Relaxed structures from a DFT study of the reaction TiCl4 → TiCl3* + Cl* (dissociative adsorption) on bare amorphous InGaZnO4

They can include metastable forms, forms that only their symmetry keeps from distorting, and reference structures, such as a clean host or a free molecule. Many lattices were held, and may come from another functional. Learned potentials proposed many of the starting structures, and made any amorphous part.

A slab (4 Cl, 12 Ga, 6 H, 12 In, 51 O, 1 Ti and 12 Zn atoms), relaxed in r2SCAN+rVV10 with the first 49 atoms held:
98
Lattice="10.829 0 0 0.3179 10.7511 0 0 0 30" pbc="T T F"
H 6.159 1.301 6.038
H 9.985 6.903 6
O 6.706 1.677 6.732
H 1.831 8.44 6.737
O 10.09 6.826 6.95
O 8.868 9.608 7.05
H 6.772 5.285 7.134
O 2.513 8.651 7.381
H 3.297 10.146 7.561
Zn 3.717 7.121 7.902
Zn 6.086 3.032 8.03
O 6.423 4.947 7.963
O 2.601 5.678 8.016
In 7.698 0.346 8.124
Zn 0.766 6.134 8.088
Ga 9.493 8.29 8.071
O 3.888 10.652 8.162
O 5.386 7.717 8.442
O 4.489 2.702 9.114
O 0.259 7.92 9.051
O 1.716 3.176 9.243
Zn 1.709 9.127 9.236
Ga 4.83 9.322 9.173
O 7.258 2.042 9.269
In 2.622 1.39 9.402
H 9.552 5.044 9.396
O 10.501 5.272 9.447
O 6.345 10.305 9.376
O 8.415 7.617 9.45
In 3.377 4.463 9.578
In 6.727 6.307 9.645
O 9.246 10.389 9.787
O 0.994 0.127 9.881
O 3.435 8.629 10.243
In 5.629 1.426 10.6
O 8.09 4.944 10.619
O 4.987 5.459 10.582
Ga 10.218 0.599 10.681
O 9.913 2.411 10.734
Zn 8.079 2.971 10.749
In 10.23 7.105 10.838
In 7.68 9.351 10.783
In 0.573 3.853 10.89
O 3.678 0.929 11.12
O 2.184 5.177 11.183
Zn 4.381 7.154 11.381
O 6.287 7.765 11.385
O 6.467 2.804 11.964
Zn 2.419 8.977 11.968
O 6.562 0.069 12
O 8.843 8.27 12.137
O 0.614 8.37 12.064
O 10.424 5.474 12.211
O 1.494 2.439 12.292
Zn 5.74 4.581 12.271
O 9.958 0.249 12.542
Ga 8.702 4.919 12.479
Ga 2.924 1.282 12.83
O 3.278 7.342 12.941
Ga 7.188 7.536 13.104
In 2.453 5.42 13.204
O 7.188 5.68 13.184
Ga 10.183 9.199 13.168
O 2.965 10.228 13.291
O 8.998 3.306 13.426
In 10.656 2.01 13.541
In 6.438 1.23 13.644
O 4.325 4.608 13.587
O 4.371 1.73 13.932
O 5.892 8.431 14.234
Zn 3.986 8.57 14.325
O 8.524 7.971 14.503
O 1.506 1.538 14.721
O 1.367 4.648 14.808
O 6.582 2.936 14.911
Ga 4.757 3.352 14.863
O 10.791 9.641 14.91
Zn 1.939 10.433 15.015
O 7.614 10.726 15.141
Ga 8.302 3.405 15.24
O 9.003 5.129 15.518
Ga 7.146 8.988 15.487
Zn 9.127 0.085 15.747
O 9.599 2.042 15.695
O 2.666 8.806 15.721
Ga 10.831 5.127 15.908
Zn 0.981 8.14 15.93
Ga 8.741 6.938 16.055
In 2.072 2.905 16.166
O 3.926 3.521 16.437
O 10.606 6.87 16.486
O 7.519 7.934 16.94
O 0.301 3.743 17.141
Cl 1.39 1.026 17.733
Ti 10.06 2.347 17.73
Cl 7.951 3.347 17.73
Cl 9.176 0.052 18.019
Cl 10.205 2.631 19.911

A slab (4 Cl, 12 Ga, 6 H, 12 In, 51 O, 1 Ti and 12 Zn atoms), relaxed in r2SCAN+rVV10 with the first 49 atoms held:
98
Lattice="10.829 0 0 0.3179 10.7511 0 0 0 30" pbc="T T F"
H 6.159 1.301 6.038
H 9.985 6.903 6
O 6.706 1.677 6.732
H 1.831 8.44 6.737
O 10.09 6.826 6.95
O 8.868 9.608 7.05
H 6.772 5.285 7.134
O 2.513 8.651 7.381
H 3.297 10.146 7.561
Zn 3.717 7.121 7.902
Zn 6.086 3.032 8.03
O 6.423 4.947 7.963
O 2.601 5.678 8.016
In 7.698 0.346 8.124
Zn 0.766 6.134 8.088
Ga 9.493 8.29 8.071
O 3.888 10.652 8.162
O 5.386 7.717 8.442
O 4.489 2.702 9.114
O 0.259 7.92 9.051
O 1.716 3.176 9.243
Zn 1.709 9.127 9.236
Ga 4.83 9.322 9.173
O 7.258 2.042 9.269
In 2.622 1.39 9.402
H 9.552 5.044 9.396
O 10.501 5.272 9.447
O 6.345 10.305 9.376
O 8.415 7.617 9.45
In 3.377 4.463 9.578
In 6.727 6.307 9.645
O 9.246 10.389 9.787
O 0.994 0.127 9.881
O 3.435 8.629 10.243
In 5.629 1.426 10.6
O 8.09 4.944 10.619
O 4.987 5.459 10.582
Ga 10.218 0.599 10.681
O 9.913 2.411 10.734
Zn 8.079 2.971 10.749
In 10.23 7.105 10.838
In 7.68 9.351 10.783
In 0.573 3.853 10.89
O 3.678 0.929 11.12
O 2.184 5.177 11.183
Zn 4.381 7.154 11.381
O 6.287 7.765 11.385
O 6.467 2.804 11.964
Zn 2.419 8.977 11.968
O 6.538 0.068 12.006
O 0.612 8.383 12.008
Zn 5.73 4.567 12.227
O 10.433 5.431 12.202
O 8.831 8.26 12.169
O 9.946 0.264 12.505
O 1.519 2.512 12.507
Ga 8.72 4.917 12.606
Ga 2.955 1.294 12.777
O 3.258 7.392 12.934
O 7.115 5.639 13.142
Ga 7.065 7.5 13.145
Ga 10.176 9.216 13.089
In 2.438 5.466 13.186
O 2.687 10.369 13.297
O 8.886 3.174 13.428
In 10.584 2.007 13.513
O 4.291 4.612 13.516
In 6.433 1.269 13.638
O 4.309 1.735 13.955
O 5.694 8.422 14.267
Zn 3.806 8.505 14.49
O 8.254 7.853 14.566
Ga 4.729 3.403 14.821
O 10.594 9.654 14.831
O 6.518 2.962 14.885
O 1.464 4.817 14.867
O 9.138 5.216 14.974
Zn 1.711 10.505 14.999
O 7.47 10.722 15.14
O 0.818 1.582 15.298
Ga 8.155 3.636 15.271
Ga 6.981 8.978 15.502
O 2.407 8.868 15.728
Zn 8.917 0.025 15.792
Ga 10.788 5.277 15.78
O 9.07 2.118 16.046
Zn 0.656 8.322 16.118
In 2.065 3.073 16.169
Ga 8.477 6.843 16.178
O 3.936 3.592 16.405
O 10.385 6.888 16.571
O 0.165 3.834 16.98
O 7.505 8.173 17.031
Cl 7.395 4.972 17.155
Ti 10.292 2.203 17.399
Cl 10.329 10.389 17.737
Cl 1.699 1.618 18.226
Cl 9.168 2.608 19.221

A slab (4 Cl, 12 Ga, 6 H, 12 In, 51 O, 1 Ti and 12 Zn atoms), relaxed in r2SCAN+rVV10 with the first 49 atoms held:
98
Lattice="10.829 0 0 0.3179 10.7511 0 0 0 30" pbc="T T F"
H 6.159 1.301 6.038
H 9.985 6.903 6
O 6.706 1.677 6.732
H 1.831 8.44 6.737
O 10.09 6.826 6.95
O 8.868 9.608 7.05
H 6.772 5.285 7.134
O 2.513 8.651 7.381
H 3.297 10.146 7.561
Zn 3.717 7.121 7.902
Zn 6.086 3.032 8.03
O 6.423 4.947 7.963
O 2.601 5.678 8.016
In 7.698 0.346 8.124
Zn 0.766 6.134 8.088
Ga 9.493 8.29 8.071
O 3.888 10.652 8.162
O 5.386 7.717 8.442
O 4.489 2.702 9.114
O 0.259 7.92 9.051
O 1.716 3.176 9.243
Zn 1.709 9.127 9.236
Ga 4.83 9.322 9.173
O 7.258 2.042 9.269
In 2.622 1.39 9.402
H 9.552 5.044 9.396
O 10.501 5.272 9.447
O 6.345 10.305 9.376
O 8.415 7.617 9.45
In 3.377 4.463 9.578
In 6.727 6.307 9.645
O 9.246 10.389 9.787
O 0.994 0.127 9.881
O 3.435 8.629 10.243
In 5.629 1.426 10.6
O 8.09 4.944 10.619
O 4.987 5.459 10.582
Ga 10.218 0.599 10.681
O 9.913 2.411 10.734
Zn 8.079 2.971 10.749
In 10.23 7.105 10.838
In 7.68 9.351 10.783
In 0.573 3.853 10.89
O 3.678 0.929 11.12
O 2.184 5.177 11.183
Zn 4.381 7.154 11.381
O 6.287 7.765 11.385
O 6.467 2.804 11.964
Zn 2.419 8.977 11.968
O 6.56 0.068 12.001
O 8.843 8.271 12.139
O 0.614 8.372 12.062
O 10.424 5.475 12.211
O 1.493 2.438 12.29
Zn 5.74 4.58 12.27
O 9.957 0.251 12.541
Ga 8.702 4.921 12.478
Ga 2.922 1.281 12.83
O 3.277 7.342 12.941
Ga 7.186 7.535 13.106
In 2.455 5.42 13.204
O 7.187 5.68 13.183
Ga 10.184 9.202 13.166
O 2.967 10.227 13.293
O 8.999 3.307 13.424
In 10.656 2.01 13.541
In 6.436 1.227 13.645
O 4.328 4.609 13.588
O 4.37 1.729 13.933
O 5.888 8.428 14.236
Zn 3.983 8.574 14.323
O 8.518 7.967 14.505
O 1.508 1.538 14.717
O 1.367 4.648 14.806
O 6.583 2.933 14.912
Ga 4.759 3.352 14.862
O 10.786 9.641 14.91
Zn 1.936 10.434 15.018
O 7.608 10.722 15.144
Ga 8.303 3.403 15.237
O 9.002 5.126 15.52
Ga 7.142 8.984 15.49
Zn 9.121 0.084 15.748
O 9.598 2.04 15.691
O 2.662 8.807 15.721
Ga 10.832 5.125 15.906
Zn 0.977 8.142 15.932
Ga 8.739 6.935 16.056
In 2.074 2.903 16.163
O 3.926 3.521 16.436
O 10.605 6.868 16.486
O 7.519 7.932 16.943
O 0.302 3.74 17.138
Cl 1.39 1.017 17.723
Ti 10.06 2.345 17.73
Cl 7.954 3.343 17.735
Cl 9.176 0.051 18.02
Cl 10.217 2.629 19.91

A slab (4 Cl, 12 Ga, 6 H, 12 In, 51 O, 1 Ti and 12 Zn atoms), relaxed in r2SCAN+rVV10 with the first 49 atoms held:
98
Lattice="10.829 0 0 0.3179 10.7511 0 0 0 30" pbc="T T F"
H 6.159 1.301 6.038
H 9.985 6.903 6
O 6.706 1.677 6.732
H 1.831 8.44 6.737
O 10.09 6.826 6.95
O 8.868 9.608 7.05
H 6.772 5.285 7.134
O 2.513 8.651 7.381
H 3.297 10.146 7.561
Zn 3.717 7.121 7.902
Zn 6.086 3.032 8.03
O 6.423 4.947 7.963
O 2.601 5.678 8.016
In 7.698 0.346 8.124
Zn 0.766 6.134 8.088
Ga 9.493 8.29 8.071
O 3.888 10.652 8.162
O 5.386 7.717 8.442
O 4.489 2.702 9.114
O 0.259 7.92 9.051
O 1.716 3.176 9.243
Zn 1.709 9.127 9.236
Ga 4.83 9.322 9.173
O 7.258 2.042 9.269
In 2.622 1.39 9.402
H 9.552 5.044 9.396
O 10.501 5.272 9.447
O 6.345 10.305 9.376
O 8.415 7.617 9.45
In 3.377 4.463 9.578
In 6.727 6.307 9.645
O 9.246 10.389 9.787
O 0.994 0.127 9.881
O 3.435 8.629 10.243
In 5.629 1.426 10.6
O 8.09 4.944 10.619
O 4.987 5.459 10.582
Ga 10.218 0.599 10.681
O 9.913 2.411 10.734
Zn 8.079 2.971 10.749
In 10.23 7.105 10.838
In 7.68 9.351 10.783
In 0.573 3.853 10.89
O 3.678 0.929 11.12
O 2.184 5.177 11.183
Zn 4.381 7.154 11.381
O 6.287 7.765 11.385
O 6.467 2.804 11.964
Zn 2.419 8.977 11.968
O 6.561 0.069 12.001
O 8.843 8.269 12.136
O 0.614 8.369 12.067
O 10.425 5.474 12.211
O 1.494 2.437 12.29
Zn 5.742 4.582 12.271
O 9.957 0.247 12.542
Ga 8.704 4.919 12.479
Ga 2.925 1.282 12.83
O 3.28 7.344 12.943
Ga 7.191 7.537 13.104
In 2.456 5.421 13.203
O 7.19 5.681 13.185
Ga 10.182 9.196 13.174
O 2.969 10.228 13.291
O 8.999 3.305 13.425
In 10.657 2.008 13.538
In 6.443 1.232 13.643
O 4.328 4.608 13.585
O 4.374 1.729 13.931
O 5.898 8.43 14.235
Zn 3.991 8.577 14.321
O 8.534 7.976 14.499
O 1.508 1.538 14.718
O 1.37 4.647 14.805
O 6.585 2.936 14.912
Ga 4.76 3.352 14.861
O 10.795 9.644 14.914
Zn 1.942 10.435 15.016
O 7.618 10.728 15.142
Ga 8.306 3.406 15.24
O 9.007 5.131 15.516
Ga 7.152 8.991 15.486
O 9.602 2.046 15.697
O 2.674 8.81 15.721
Zn 9.13 0.089 15.751
Ga 10.836 5.126 15.906
Zn 0.991 8.141 15.933
Ga 8.75 6.941 16.052
In 2.075 2.903 16.164
O 3.928 3.522 16.435
O 10.614 6.871 16.484
O 7.527 7.936 16.938
O 0.306 3.745 17.141
Cl 1.396 1.026 17.733
Ti 10.063 2.352 17.734
Cl 7.959 3.355 17.737
Cl 9.181 0.057 18.024
Cl 10.215 2.639 19.914

A slab (4 Cl, 12 Ga, 6 H, 12 In, 51 O, 1 Ti and 12 Zn atoms), relaxed in r2SCAN+rVV10 with the first 49 atoms held:
98
Lattice="10.829 0 0 0.3179 10.7511 0 0 0 30" pbc="T T F"
H 6.159 1.301 6.038
H 9.985 6.903 6
O 6.706 1.677 6.732
H 1.831 8.44 6.737
O 10.09 6.826 6.95
O 8.868 9.608 7.05
H 6.772 5.285 7.134
O 2.513 8.651 7.381
H 3.297 10.146 7.561
Zn 3.717 7.121 7.902
Zn 6.086 3.032 8.03
O 6.423 4.947 7.963
O 2.601 5.678 8.016
In 7.698 0.346 8.124
Zn 0.766 6.134 8.088
Ga 9.493 8.29 8.071
O 3.888 10.652 8.162
O 5.386 7.717 8.442
O 4.489 2.702 9.114
O 0.259 7.92 9.051
O 1.716 3.176 9.243
Zn 1.709 9.127 9.236
Ga 4.83 9.322 9.173
O 7.258 2.042 9.269
In 2.622 1.39 9.402
H 9.552 5.044 9.396
O 10.501 5.272 9.447
O 6.345 10.305 9.376
O 8.415 7.617 9.45
In 3.377 4.463 9.578
In 6.727 6.307 9.645
O 9.246 10.389 9.787
O 0.994 0.127 9.881
O 3.435 8.629 10.243
In 5.629 1.426 10.6
O 8.09 4.944 10.619
O 4.987 5.459 10.582
Ga 10.218 0.599 10.681
O 9.913 2.411 10.734
Zn 8.079 2.971 10.749
In 10.23 7.105 10.838
In 7.68 9.351 10.783
In 0.573 3.853 10.89
O 3.678 0.929 11.12
O 2.184 5.177 11.183
Zn 4.381 7.154 11.381
O 6.287 7.765 11.385
O 6.467 2.804 11.964
Zn 2.419 8.977 11.968
O 0.593 8.476 11.913
O 6.674 0.121 11.96
O 1.577 2.447 12.225
O 10.397 5.552 12.196
Zn 5.698 4.557 12.334
Ga 8.669 5.001 12.432
O 8.794 8.332 12.389
O 10.061 0.377 12.575
Ga 2.941 1.269 12.877
O 3.222 7.272 12.939
Ga 10.271 9.349 13.049
In 2.424 5.28 13.229
O 7.154 5.718 13.198
Ga 7.144 7.57 13.177
O 8.968 3.388 13.284
O 2.904 10.174 13.358
In 6.553 1.251 13.615
In 10.836 2.324 13.613
O 4.286 4.46 13.666
O 4.479 1.582 13.881
O 5.872 8.717 13.965
Zn 4.009 8.644 14.084
O 1.023 4.397 14.478
O 1.72 1.572 14.668
Ga 4.691 3.148 14.931
O 10.836 9.538 14.854
O 6.594 2.889 14.987
O 8.012 7.79 15.028
Ga 8.342 3.358 15.074
Zn 1.88 10.481 15.067
O 7.762 10.723 15.133
O 9.646 2.054 15.413
Zn 9.3 0.219 15.491
Ga 6.848 9.183 15.48
O 9.004 4.882 15.849
O 2.802 8.665 15.791
Zn 0.957 8.12 15.867
Ga 10.938 4.888 16.021
Ga 8.785 6.688 16.255
O 10.685 6.739 16.252
In 1.968 2.578 16.517
O 3.911 3.032 16.52
Cl 4.601 6.177 16.538
O 5.501 9.222 16.743
Ti 4.1 8.257 17.086
Cl 1.017 0.273 17.373
O 0.716 3.887 17.354
Cl 8.011 7.334 18.149
Cl 3.327 8.441 19.129

A slab (4 Cl, 12 Ga, 6 H, 12 In, 51 O, 1 Ti and 12 Zn atoms), relaxed in r2SCAN+rVV10 with the first 49 atoms held:
98
Lattice="10.829 0 0 0.3179 10.7511 0 0 0 30" pbc="T T F"
H 6.159 1.301 6.038
H 9.985 6.903 6
O 6.706 1.677 6.732
H 1.831 8.44 6.737
O 10.09 6.826 6.95
O 8.868 9.608 7.05
H 6.772 5.285 7.134
O 2.513 8.651 7.381
H 3.297 10.146 7.561
Zn 3.717 7.121 7.902
Zn 6.086 3.032 8.03
O 6.423 4.947 7.963
O 2.601 5.678 8.016
In 7.698 0.346 8.124
Zn 0.766 6.134 8.088
Ga 9.493 8.29 8.071
O 3.888 10.652 8.162
O 5.386 7.717 8.442
O 4.489 2.702 9.114
O 0.259 7.92 9.051
O 1.716 3.176 9.243
Zn 1.709 9.127 9.236
Ga 4.83 9.322 9.173
O 7.258 2.042 9.269
In 2.622 1.39 9.402
H 9.552 5.044 9.396
O 10.501 5.272 9.447
O 6.345 10.305 9.376
O 8.415 7.617 9.45
In 3.377 4.463 9.578
In 6.727 6.307 9.645
O 9.246 10.389 9.787
O 0.994 0.127 9.881
O 3.435 8.629 10.243
In 5.629 1.426 10.6
O 8.09 4.944 10.619
O 4.987 5.459 10.582
Ga 10.218 0.599 10.681
O 9.913 2.411 10.734
Zn 8.079 2.971 10.749
In 10.23 7.105 10.838
In 7.68 9.351 10.783
In 0.573 3.853 10.89
O 3.678 0.929 11.12
O 2.184 5.177 11.183
Zn 4.381 7.154 11.381
O 6.287 7.765 11.385
O 6.467 2.804 11.964
Zn 2.419 8.977 11.968
O 6.562 0.088 12.005
O 0.62 8.36 12.048
O 8.849 8.262 12.148
Zn 5.697 4.553 12.246
O 10.425 5.42 12.198
O 9.982 0.247 12.518
O 1.515 2.471 12.477
Ga 8.711 4.901 12.565
Ga 2.972 1.284 12.791
O 3.275 7.395 12.94
O 7.112 5.612 13.141
Ga 7.058 7.465 13.106
Ga 10.178 9.211 13.129
In 2.418 5.475 13.194
O 2.737 10.336 13.331
In 10.577 2.014 13.52
O 8.873 3.193 13.472
O 4.255 4.59 13.511
In 6.552 1.355 13.626
O 4.367 1.708 13.926
O 5.715 8.472 14.227
Zn 3.823 8.641 14.397
O 8.237 7.861 14.49
Ga 4.667 3.371 14.823
O 6.487 3.062 14.892
O 1.447 4.809 14.862
O 10.641 9.543 14.907
O 7.401 0.063 15.026
O 9.146 5.297 15.027
Zn 1.684 10.533 15.029
O 0.814 1.594 15.259
Ga 8.092 3.789 15.265
Ga 7.035 9.133 15.311
Ga 10.8 5.267 15.816
O 2.52 8.946 15.76
Zn 0.892 8.163 16.011
Ga 8.588 7.014 16.133
Zn 9.218 10.214 16.174
In 1.989 3.043 16.278
O 8.946 2.537 16.353
O 3.885 3.524 16.409
O 10.47 6.937 16.555
O 7.994 8.697 16.847
Cl 7.129 5.533 17.022
O 0.24 3.976 17.116
Ti 10.071 2.506 17.687
Cl 9.763 0.104 18.106
Cl 1.585 1.734 18.37
Cl 9.036 3.269 19.45

A slab (4 Cl, 12 Ga, 6 H, 12 In, 51 O, 1 Ti and 12 Zn atoms), relaxed in r2SCAN+rVV10 with the first 49 atoms held:
98
Lattice="10.829 0 0 0.3179 10.7511 0 0 0 30" pbc="T T F"
H 6.159 1.301 6.038
H 9.985 6.903 6
O 6.706 1.677 6.732
H 1.831 8.44 6.737
O 10.09 6.826 6.95
O 8.868 9.608 7.05
H 6.772 5.285 7.134
O 2.513 8.651 7.381
H 3.297 10.146 7.561
Zn 3.717 7.121 7.902
Zn 6.086 3.032 8.03
O 6.423 4.947 7.963
O 2.601 5.678 8.016
In 7.698 0.346 8.124
Zn 0.766 6.134 8.088
Ga 9.493 8.29 8.071
O 3.888 10.652 8.162
O 5.386 7.717 8.442
O 4.489 2.702 9.114
O 0.259 7.92 9.051
O 1.716 3.176 9.243
Zn 1.709 9.127 9.236
Ga 4.83 9.322 9.173
O 7.258 2.042 9.269
In 2.622 1.39 9.402
H 9.552 5.044 9.396
O 10.501 5.272 9.447
O 6.345 10.305 9.376
O 8.415 7.617 9.45
In 3.377 4.463 9.578
In 6.727 6.307 9.645
O 9.246 10.389 9.787
O 0.994 0.127 9.881
O 3.435 8.629 10.243
In 5.629 1.426 10.6
O 8.09 4.944 10.619
O 4.987 5.459 10.582
Ga 10.218 0.599 10.681
O 9.913 2.411 10.734
Zn 8.079 2.971 10.749
In 10.23 7.105 10.838
In 7.68 9.351 10.783
In 0.573 3.853 10.89
O 3.678 0.929 11.12
O 2.184 5.177 11.183
Zn 4.381 7.154 11.381
O 6.287 7.765 11.385
O 6.467 2.804 11.964
Zn 2.419 8.977 11.968
O 6.559 0.087 12.004
O 0.619 8.363 12.044
Zn 5.696 4.553 12.245
O 10.426 5.422 12.198
O 8.847 8.263 12.155
O 9.983 0.248 12.517
O 1.517 2.473 12.478
Ga 8.711 4.901 12.564
Ga 2.973 1.285 12.791
O 3.274 7.395 12.939
O 7.112 5.611 13.138
Ga 7.063 7.465 13.107
Ga 10.18 9.214 13.13
In 2.418 5.475 13.195
O 2.736 10.338 13.331
In 10.582 2.009 13.523
O 8.879 3.19 13.466
O 4.255 4.589 13.511
In 6.545 1.352 13.625
O 4.367 1.71 13.928
O 5.714 8.474 14.225
Zn 3.823 8.645 14.395
O 8.232 7.853 14.502
Ga 4.672 3.374 14.825
O 6.491 3.06 14.896
O 1.448 4.819 14.869
O 10.642 9.549 14.906
O 7.398 0.062 15.022
O 9.142 5.29 15.031
Zn 1.692 10.536 15.037
O 0.825 1.598 15.262
Ga 8.106 3.772 15.256
Ga 7.034 9.132 15.313
Ga 10.794 5.272 15.819
O 2.521 8.944 15.76
Zn 0.886 8.168 16.011
Ga 8.582 7.019 16.154
Zn 9.213 10.226 16.171
O 8.959 2.514 16.34
In 1.994 3.055 16.28
O 3.891 3.532 16.41
O 10.467 6.94 16.561
O 7.991 8.709 16.853
O 0.235 3.976 17.115
Cl 7.155 5.535 17.063
Ti 10.082 2.495 17.678
Cl 9.812 0.085 18.089
Cl 1.598 1.754 18.378
Cl 9.028 3.234 19.441

A slab (4 Cl, 12 Ga, 6 H, 12 In, 51 O, 1 Ti and 12 Zn atoms), relaxed in r2SCAN+rVV10 with the first 49 atoms held:
98
Lattice="10.829 0 0 0.3179 10.7511 0 0 0 30" pbc="T T F"
H 6.159 1.301 6.038
H 9.985 6.903 6
O 6.706 1.677 6.732
H 1.832 8.44 6.737
O 10.09 6.826 6.95
O 8.868 9.608 7.05
H 6.772 5.285 7.134
O 2.513 8.651 7.381
H 3.297 10.146 7.561
Zn 3.717 7.121 7.902
Zn 6.086 3.032 8.03
O 6.423 4.947 7.963
O 2.601 5.678 8.016
In 7.698 0.346 8.124
Zn 0.766 6.134 8.088
Ga 9.493 8.29 8.071
O 3.888 10.652 8.162
O 5.386 7.717 8.442
O 4.489 2.702 9.114
O 0.259 7.92 9.051
O 1.716 3.176 9.243
Zn 1.709 9.127 9.236
Ga 4.83 9.322 9.173
O 7.258 2.042 9.269
In 2.622 1.39 9.402
H 9.552 5.044 9.396
O 10.501 5.272 9.447
O 8.415 7.617 9.45
O 6.345 10.305 9.376
In 3.377 4.463 9.578
In 6.727 6.307 9.645
O 9.246 10.39 9.787
O 0.994 0.127 9.881
O 3.435 8.628 10.243
In 5.629 1.426 10.6
O 8.09 4.944 10.619
O 4.987 5.459 10.582
Ga 10.218 0.599 10.681
O 9.913 2.411 10.734
Zn 8.079 2.971 10.749
In 10.23 7.105 10.838
In 7.68 9.351 10.783
In 0.573 3.853 10.89
O 3.678 0.929 11.12
O 2.184 5.177 11.183
Zn 4.381 7.154 11.381
O 6.286 7.765 11.385
O 6.467 2.804 11.964
Zn 2.419 8.978 11.968
O 0.604 8.473 11.881
O 6.536 0.052 12.01
O 10.432 5.504 12.201
O 8.837 8.275 12.181
Zn 5.697 4.558 12.28
Ga 8.7 4.967 12.449
O 9.937 0.344 12.527
O 1.515 2.509 12.518
Ga 2.925 1.276 12.762
O 3.185 7.312 12.921
Ga 10.228 9.273 13.028
Ga 7.068 7.518 13.137
In 2.336 5.367 13.234
O 7.152 5.648 13.174
O 2.642 10.369 13.286
O 9.036 3.371 13.394
O 4.251 4.582 13.584
In 6.378 1.138 13.697
In 10.657 2.029 13.678
O 4.324 1.676 13.899
O 5.632 8.352 14.22
Zn 3.748 8.363 14.496
O 8.22 7.914 14.578
O 1.125 4.559 14.727
Ga 4.712 3.298 14.817
O 10.668 9.62 14.766
O 6.544 2.888 14.895
Ga 8.237 3.459 15.098
Zn 1.814 10.522 15.063
O 7.331 10.609 15.277
O 0.957 1.571 15.452
O 9.222 1.865 15.589
Ga 6.819 8.857 15.56
Zn 9.192 10.567 15.635
O 8.867 5.034 15.774
O 2.475 8.882 15.776
Ga 10.845 5.29 16.067
Ga 8.463 6.852 16.111
Zn 0.728 8.35 16.192
In 2.096 3.27 16.437
O 10.298 7 16.436
O 4.056 3.269 16.456
O 10.818 3.637 16.999
O 7.178 7.789 16.994
Ti 10.344 1.949 17.152
Cl 2.042 5.747 17.344
Cl 10.33 10.122 17.621
Cl 1.577 1.575 18.354
Cl 8.709 2.225 18.622
